DFT results

the aqueous equilibrium [Zn(C2H8N2)(H2O)4]²⁺ + C2H8N2 ⇌ [Zn(C2H8N2)2(H2O)2]²⁺ + 2 H2O, ligand, in any protonation state: ethylenediamine by ωB97M-V/C-PCM//B3LYP-D4 with no outer waters (remark: the same calculation in ωB97M-V/SMD missed its lab check) -> log10 K<sub>assoc</sub> at T = 25 °C 12.0
(2×1) Ge(100) with Cl on every dimer atom, one each, etch step (*Ge)GeCl3 → *GeCl + GeCl2(g) (GeCl2 leaving; once the site has reacted with 2 Cl2), surface area of 1.28 nm² per cell by RPBE//r²SCAN+rVV10 (remark: r2SCAN+rVV10 missed its lab check on desorption; includes the strain of a crowded layer) -> ΔE to the separated products -1.27 eV, desorption energy of the volatile product -0.56 eV
antipolar orthorhombic (Pbca) HfO<sub>2</sub> doped with 50 cat.% Zr, unstressed, disorder represented by a single Hf<sub>16</sub>Zr<sub>16</sub>O<sub>64</sub> quasirandom cell by r²SCAN+rVV10 -> mean q<sub>B</sub>(Zr) 2.69 e, mean q<sub>B</sub>(Hf) 2.73 e, mean q<sub>B</sub>(O) -1.36 e
H_i in the interfacial region of SiO<sub>2</sub> on Si(110), 0.2 Å into the Si from interface 1, bonded to 1 Si at charge +1, bonded to 1 Si at charge -1 by TASK (remark: one site in one model; its depth differs with its charge; the same calculation in HSE06 missed its lab check) -> effective correlation energy U for defect charge q = 0 -0.95 eV
gas-phase negative ion formation via e⁻ + MoCl<sub>4</sub>Br → MoCl<sub>3</sub>Br + Cl⁻ by B2GP-PLYP-D3(BJ)//ωB97X-D3(BJ) (remark: not checked against measurements) -> minimum energy thermochemically required for the reaction at 0 K -1.47 eV
silicon carbide (space group #216), In replacing Si at the coherent twin interface with (111) twin plane, rotation-type twin, total supercell charge -1 by r²SCAN (remark: not checked against measurements) -> dopant segregation energy at the site closest to the fault plane, taken from the side of the polar fault with the lower dopant energy, negative values meaning segregation is favored -0.027 eV
aqueous cleavage of the Si-O bond of Si(OH)-O at a corner of the prism Si6O9, on the edge between its two triangles, whose other corners bear H (a cluster model of SiO2) by HF, explicit solvation by 3 further H2O, 1 mol dm⁻³ etchant, by an associative mechanism by ωB97M-V/C-PCM//B3LYP-D4 (remark: this method missed its lab check) -> relative Gibbs energy of the post-reaction complex (25 °C, separated reactants as zero) 12.7 kJ/mol
pair of neutral H and Fe atoms in vacuum, zero of energy at infinitely separated atoms, lowest electronic state obtained by scalar-relativistic CCSD(T) (remark: not checked against measurements) -> interaction energy at a separation of 0.6 Å 33.48 eV, interaction energy at a separation of 0.7 Å 18.92 eV, interaction energy at a separation of 0.8 Å 10.65 eV, interaction energy at a separation of 0.9 Å 5.655 eV, interaction energy at a separation of 1 Å 2.610 eV